Computed values

## Zr6BSb2 [P-62m]
TM results
remark: doubtful: it includes the strain energy of another functional's geometry
enthalpy of formation: -0.73 eV atom⁻¹

## ScAlGe [P4/nmm]
DFT-HSE06 results
remark: doubtful: it includes the strain energy of another functional's geometry
enthalpy of formation: -0.55 eV atom⁻¹

## Ge5Se5S [Cm]
DFT-PBEsol results
enthalpy of formation: -0.24 eV atom⁻¹

## Sr2Sc2Ag2TeSe5 [Cm]
DFT-r2SCAN results
enthalpy of formation: -1.55 eV atom⁻¹

## La2AgCu [Pmn21]
r²SCAN+SOC results
remark: doubtful: it includes the strain energy of another functional's geometry
enthalpy of formation: -0.20 eV atom⁻¹

## Ca2AgCu2 [C2/c]
DFT-r2SCAN results
enthalpy of formation: -0.15 eV atom⁻¹

## SnGe [Cm]
AM05 results
remark: doubtful: it includes the strain energy of another functional's geometry
enthalpy of formation: 0.05 eV atom⁻¹

## Ni3Ag3Au2In16 [I222]
r²SCAN+rVV10 results
remark: doubtful: it includes the strain energy of another functional's geometry
enthalpy of formation: -0.09 eV atom⁻¹